[transition-state theory on rev-vdW-DF2//r²SCAN+rVV10] bare Cu(111), reaction [C2H2N3]* + Ru(tmm)(CO)3 → [C2H2N3]Ru(tmm)(CO)2* + CO (Ru(tmm)(CO)3 = tricarbonyl(trimethylenemethane)ruthenium) at a full inhibitor layer of 1,2,4-triazole (bound by triazole → C2H2N3* + ½ H2; 5.4 per nm²), less one molecule per cell,, 1.48 nm² cell, gas at 10 Pa (remark: not checked against measurements; a spectator ligand has slipped on or left its metal; an unconfirmed saddle; its electronic state is in doubt; the top may be a constrained point on the way into the layer; with estimated vibrations): E_a(from adsorbed state, 250 °C) in the Arrhenius rate law = 1.36 eV, log10 k_fwd (k_fwd in s⁻¹, adsorbed reactant) at 250 °C = -0.5, log10(k_rev/s⁻¹) at 250 °C = 6.2, log10 of the reactive uptake coefficient at 250 °C = -15.0
[transition-state theory on rev-vdW-DF2//r²SCAN+rVV10] Si(100)-(2×1), with one H on each dimer atom, carrying the product of Si-H* + MoO2Cl2 → Si-MoO2Cl* + HCl (with one of its O inserted into a bond of the surface), reaction MoOCl(μ-O)* + H2 → MoHO(μ-O)* + HCl, 1.18 nm² cell, gas at 10 Pa (remark: not checked against measurements; a barrierless path may exist; a lower path may exist; a spin crossing wasn't calculated; the precursor's own reaction is doubtful): E_a(from adsorbed state, 250 °C) in the Arrhenius rate law = 1.36 eV, log10 k_fwd (k_fwd in s⁻¹, adsorbed reactant) at 250 °C = 0.5, log10(k_rev/s⁻¹) at 250 °C = 11.2
[transition-state theory on optB88-vdW//r²SCAN+rVV10] clean (100) surface of TiN, reaction MoO2Cl2 → MoO2Cl* + Cl* at a full inhibitor layer of benzaldehyde (bound by benzaldehyde → benzaldehyde*; 2.2 per nm²), less one molecule per cell,, 1.78 nm² cell, gas at 10 Pa (remark: not checked against measurements; with estimated vibrations): E_a(from adsorbed state, 400 °C) in the Arrhenius rate law = 1.05 eV, log10 k_fwd (k_fwd in s⁻¹, adsorbed reactant) at 400 °C = 5.4, log10(k_rev/s⁻¹) at 400 °C = 11.0, log10 of forward reaction events per site per second at 400 °C, disregarding the reverse reaction = 4.1
[transition-state theory on optB88-vdW//r²SCAN+rVV10] a-Si3N4 surface bearing 4.3 NH2 groups and 4.3 NH groups per nm², reaction N-H* + Ru(EtCp)2 → N-Ru(EtCp)* + EtCpH (Ru(EtCp)2 = bis(ethylcyclopentadienyl)ruthenium) at a full inhibitor layer of (3-aminopropyl)triethoxysilane (bound by APTES → SiC9H22NO3* + H*; 1.7 per nm²), 1.16 nm² cell, gas at 10 Pa (remark: not checked against measurements; an unconfirmed saddle; its edge-sharing tetrahedra may be unusually reactive; one patch of a glass that a learned potential made; the reference layer relaxed to a lower form; the slab has a lower form; with estimated vibrations): E_a(from adsorbed state, 250 °C) in the Arrhenius rate law = 2.62 eV, log10 k_fwd (k_fwd in s⁻¹, adsorbed reactant) at 250 °C = -12.3, log10(k_rev/s⁻¹) at 250 °C = 10.3, log10 of the reactive uptake coefficient at 250 °C = -20.3
[transition-state theory on optB88-vdW//r²SCAN+rVV10] bare W(110) slab, reaction [C4H9S]* + MoO2Br2 → Br* + [C4H9S]MoO2Br* at a full inhibitor layer of butanethiol (bound by BuSH → C4H9S* + ½ H2; 6.1 per nm²), less one molecule per cell,, 1.48 nm² cell, gas at 10 Pa (remark: not checked against measurements; from a constrained structure, not a true saddle; the adsorbed precursor is ionized, so this holds only at about one per cell; the reference layer relaxed to a lower form; the top may be a constrained point on the way into the layer; with estimated vibrations): E_a(from adsorbed state, 400 °C) in the Arrhenius rate law = 0.78 eV, log10 k_fwd (k_fwd in s⁻¹, adsorbed reactant) at 400 °C = 6.3
[transition-state theory on optB88-vdW//r²SCAN+rVV10] hydroxyl-covered hexagonal La2O3(0001) (OH coverage 10.0 nm⁻²), reaction [C4H9S]* + Hf(NMe2)4 → NMe2* + [C4H9S]Hf(NMe2)3 (Hf(NMe2)4 = tetrakis(dimethylamido)hafnium) at a full inhibitor layer of butanethiol (bound by BuSH + OH* → C4H9S* + H2O; 5.8 per nm²), less one molecule per cell,, 1.20 nm² cell, gas at 10 Pa (remark: not checked against measurements; from a constrained structure, not a true saddle; other bonds change too; the slab has a lower form; the surface has many forms, and lower ones may exist; with estimated vibrations): E_a(from adsorbed state, 250 °C) in the Arrhenius rate law = 4.35 eV, log10 k_fwd (k_fwd in s⁻¹, adsorbed reactant) at 250 °C = -34.7, log10 of the reactive uptake coefficient at 250 °C = -45.2
[transition-state theory on ωB97M-V//r²SCAN+rVV10] amorphous TiO2 with 4.1 OH per 100 Å² of surface, reaction O-H* + TiCl4 → O-TiCl3* + HCl at a full inhibitor layer of (dimethylamino)trimethylsilane (bound by SiMe3(NMe2) + H* → SiC3H9* + C2H7N; 3.4 per nm²), less one molecule per cell,, 1.46 nm² cell, gas at 10 Pa (remark: not checked against measurements; one patch of a glass that a learned potential made; with estimated vibrations): E_a(from adsorbed state, 250 °C) in the Arrhenius rate law = 0.97 eV, log10 k_fwd (k_fwd in s⁻¹, adsorbed reactant) at 250 °C = 3.8, log10(k_rev/s⁻¹) at 250 °C = 5.4, log10 of the reactive uptake coefficient at 250 °C = -2.9
[transition-state theory on ωB97M-V//r²SCAN+rVV10] amorphous HfO2 with 6.7 OH per 100 Å² of surface, reaction O-H* + SiMe2(nOct)(NMe2) → O-SiMe2(nOct)* + HNMe2 (SiMe2(nOct)(NMe2) = (dimethylamino)dimethyl(octyl)silane), 2.39 nm² cell, gas at 10 Pa (remark: r2SCAN+rVV10 missed its lab check on sticking probabilities; a lower path may exist; includes a rearrangement of the surface; one patch of a glass that a learned potential made): E_a(from adsorbed state, 250 °C) in the Arrhenius rate law = 1.62 eV, log10 k_fwd (k_fwd in s⁻¹, adsorbed reactant) at 250 °C = -5.5
[transition-state theory on r²SCAN+rVV10] bare Ru(0001) slab, reaction Hf(NMe2)4 → C8H23HfN4* + H* (by C-H scission; Hf(NMe2)4 = tetrakis(dimethylamido)hafnium) at a full inhibitor layer of CF3C2H4SH (bound by CF3C2H4SH → C3H4SF3* + ½ H2; 5.7 per nm²), 1.57 nm² cell, gas at 10 Pa (remark: not checked against measurements; a surface atom is drawn up, over an unknown barrier; from a constrained structure, not a true saddle; with estimated vibrations): E_a(from adsorbed state, 250 °C) in the Arrhenius rate law = 5.06 eV, log10 of the prefactor of the reaction from the adsorbed state in s⁻¹ at 250 °C = 8.6, log10 k_fwd (k_fwd in s⁻¹, adsorbed reactant) at 250 °C = -40.1, log10 of the reactive uptake coefficient at 250 °C = -55.2
[transition-state theory on rev-vdW-DF2//r²SCAN+rVV10] amorphous SiO2 with 4.1 OH per 100 Å² of surface, reaction O-H* + MoO2Cl2 → O-MoO2Cl* + HCl at a full inhibitor layer of (dimethylamino)dimethyl(3,3,3-trifluoropropyl)silane (bound by SiMe2(C2H4CF3)(NMe2) + H* → SiC5H10F3* + C2H7N; 2.1 per nm²), less one molecule per cell,, 1.45 nm² cell, gas at 10 Pa (remark: not checked against measurements; one patch of a glass that a learned potential made; the slab has a lower form; with estimated vibrations): E_a(from adsorbed state, 400 °C) in the Arrhenius rate law = 0.85 eV, log10 k_fwd (k_fwd in s⁻¹, adsorbed reactant) at 400 °C = 6.9, log10(k_rev/s⁻¹) at 400 °C = 11.3, log10 of the reactive uptake coefficient at 400 °C = -7.3
[transition-state theory on r²SCAN+rVV10] bare Rh(111) slab, reaction Ru(EtCp)2 → C14H17Ru* + H* (by C-H scission; Ru(EtCp)2 = bis(ethylcyclopentadienyl)ruthenium) at a full inhibitor layer of (dimethylamino)trimethylsilane (bound by SiMe3(NMe2) → SiC5H14N* + ½ H2; 2.0 per nm²), less one molecule per cell,, 0.99 nm² cell, gas at 10 Pa (remark: not checked against measurements; crowded by its periodic images; r2SCAN+rVV10's magnetism here may be an artefact; with estimated vibrations): E_a(from adsorbed state, 250 °C) in the Arrhenius rate law = 0.49 eV, log10 of the prefactor of the reaction from the adsorbed state in s⁻¹ at 250 °C = 13.0, log10 k_fwd (k_fwd in s⁻¹, adsorbed reactant) at 250 °C = 8.3
[transition-state theory on optB88-vdW//r²SCAN+rVV10] amorphous Al2O3 with 7.2 OH per 100 Å² of surface, reaction O-H* + MoO2(acac)2 → O-MoO2(acac)* + Hacac (MoO2(acac)2 = bis(acetylacetonato)dioxomolybdenum) at a full inhibitor layer of (dimethylamino)trimethylsilane (bound by SiMe3(NMe2) + H* → SiC3H9* + C2H7N; 2.7 per nm²), less one molecule per cell,, 1.11 nm² cell, gas at 10 Pa (remark: not checked against measurements; crowded by its periodic images; one patch of a glass that a learned potential made; the slab has a lower form; with estimated vibrations): E_a(from adsorbed state, 250 °C) in the Arrhenius rate law = 0.97 eV, log10 k_fwd (k_fwd in s⁻¹, adsorbed reactant) at 250 °C = 3.7
[transition-state theory on optB88-vdW//r²SCAN+rVV10] amorphous WO3 with 4.1 OH per nm² (a model of tungsten's native oxide), carrying the product of O-H* + MoCl5 → O-MoCl4* + HCl, reaction MoCl4* + H2 → MoHCl3* + HCl, 1.46 nm² cell, gas at 10 Pa (remark: not checked against measurements; one patch of a glass that a learned potential made; the precursor's own reaction is doubtful): E_a(from adsorbed state, 250 °C) in the Arrhenius rate law = 1.04 eV, log10 k_fwd (k_fwd in s⁻¹, adsorbed reactant) at 250 °C = -0.5, log10(k_rev/s⁻¹) at 250 °C = 11.6, log10 of the reactive uptake coefficient at 250 °C = -12.4
[transition-state theory on rev-vdW-DF2//r²SCAN+rVV10] hydroxylated monoclinic ZrO2 (-111) surface with a bridging OH density of 4.5 nm⁻², reaction Mo(cht)(CO)3 → Mo(cht)(CO)2* + CO (Mo(cht)(CO)3 = tricarbonyl(cycloheptatriene)molybdenum), 1.33 nm² cell, gas at 10 Pa (remark: this method missed its lab check on sticking probabilities; a lower, reacted state exists; includes a rearrangement of the surface; the saddle may be that of another motion; with estimated vibrations): E_a(from adsorbed state, 250 °C) in the Arrhenius rate law = 1.92 eV, log10 k_fwd (k_fwd in s⁻¹, adsorbed reactant) at 250 °C = -5.8
[transition-state theory on r²SCAN+rVV10] Ge(100)-(2×1):H with one H per dimer atom, reaction Ge-H* + Ru(tmm)(CO)3 → Ge-Ru(CO)3(tmm·H)* (Ru(tmm)(CO)3 = tricarbonyl(trimethylenemethane)ruthenium), 1.28 nm² cell, gas at 10 Pa (remark: this method missed its lab check on sticking probabilities): E_a(from adsorbed state, 250 °C) in the Arrhenius rate law = 1.45 eV, log10 of the prefactor of the reaction from the adsorbed state in s⁻¹ at 250 °C = 13.8, log10 k_fwd (k_fwd in s⁻¹, adsorbed reactant) at 250 °C = -0.2, log10(k_rev/s⁻¹) at 250 °C = -5.6, log10 of the reactive uptake coefficient at 250 °C = -14.0
[transition-state theory on optB88-vdW//r²SCAN+rVV10] bare Pt(111) slab, reaction MoO2Cl2 → MoO2Cl* + Cl* at a full inhibitor layer of pyridine (bound by pyridine → C5H4N* + ½ H2; 4.2 per nm²), less one molecule per cell,, 1.67 nm² cell, gas at 10 Pa (remark: not checked against measurements; with estimated vibrations): E_a(from adsorbed state, 400 °C) in the Arrhenius rate law = 0.12 eV, log10 k_fwd (k_fwd in s⁻¹, adsorbed reactant) at 400 °C = 12.3, log10(k_rev/s⁻¹) at 400 °C = 12.5, log10 of forward reaction events per site per second at 400 °C, disregarding the reverse reaction = 4.2
[transition-state theory on optB88-vdW//r²SCAN+rVV10] bare Mo(110) slab, reaction Al(iBu)3 → C12H26Al* + H* (by C-H scission; Al(iBu)3 = triisobutylaluminium) at a full inhibitor layer of butanethiol (bound by BuSH → C4H9S* + ½ H2; 5.9 per nm²), 1.54 nm² cell, gas at 10 Pa (remark: not checked against measurements; from a constrained structure, not a true saddle; the inhibitors move aside, over an unknown barrier; with estimated vibrations): E_a(from adsorbed state, 250 °C) in the Arrhenius rate law = 3.58 eV, log10 k_fwd (k_fwd in s⁻¹, adsorbed reactant) at 250 °C = -22.6, log10 of the reactive uptake coefficient at 250 °C = -34.0
[transition-state theory on optB88-vdW//r²SCAN+rVV10] clean (110) surface of NiAl, reaction [C4H9S]* + Hf(NMe2)4 → NMe2* + [C4H9S]Hf(NMe2)3 (Hf(NMe2)4 = tetrakis(dimethylamido)hafnium) at a full inhibitor layer of butanethiol (bound by BuSH → C4H9S* + ½ H2; 6.5 per nm²), 0.92 nm² cell, gas at 10 Pa (remark: not checked against measurements; a higher saddle may lie on the way; a surface atom is drawn up, over an unknown barrier; an inhibitor lifts off the surface, over an unknown barrier; crowded by its periodic images; from a constrained structure, not a true saddle; includes a rearrangement of the surface; the products lie above the transition state; the top may be a constrained point on the way into the layer; with estimated vibrations): E_a(from adsorbed state, 250 °C) in the Arrhenius rate law = 1.73 eV, log10 k_fwd (k_fwd in s⁻¹, adsorbed reactant) at 250 °C = -8.2
[transition-state theory on rev-vdW-DF2//r²SCAN+rVV10] wurtzite CoO(0001) with 5.7 bridging OH per nm² (a model of cobalt's native oxide), reaction [C4H9O3P]H* + HfCl4 → [C4H9O3P]HfCl3* + HCl at a full inhibitor layer of butylphosphonic acid (bound by BuPO3H2 → PC4H10O3* + H*; 2.8 per nm²), 1.40 nm² cell, gas at 10 Pa (remark: not checked against measurements; from a constrained structure, not a true saddle; the rate leaves out the wait in a deeper state, so may be far too fast; the top is only an upper limit; the top may be a constrained point on the way into the layer; this method nearly closes the oxide's gap; with estimated vibrations): E_a(from adsorbed state, 250 °C) in the Arrhenius rate law = 0.84 eV, log10 of the reactive uptake coefficient at 250 °C = -0.7